First-principles data

formula & system & functional & remark & result \\
\hline
non-crystalline In-Zn oxide of metal composition In:Zn = 1:5 & O atom (bonded to 4 Zn; 2.47 Å from the defect) at interstitial H (charge -1; as H on metal; nearest metals Zn at 1.7 Å, Zn at 1.7 Å, Zn at 1.7 Å, Zn at 3.3 Å and Zn at 3.4 Å) & r2SCAN & not checked against measurements; a learned potential made the glass; usually not the lowest form at this charge; without the cell's charged background, about 0.2 eV higher per unit of positive charge; with the core hole its sign may differ & initial-state O 1s core-level binding energy shift relative to the O average in the defect-free film -0.65 eV; initial-state chemical shift of the O 1s XPS binding energy from the same atom's defect-free value -0.65 eV \\
gaseous AlCl2(NHMe) & name: dichloro(methylamido)aluminium & G0W0@ωB97X-D3(BJ)//ωB97X-D3(BJ) & not checked against measurements & E$_B$ of occupied level 14 (numbered from the HOMO, degenerate levels grouped) 27.4 eV \\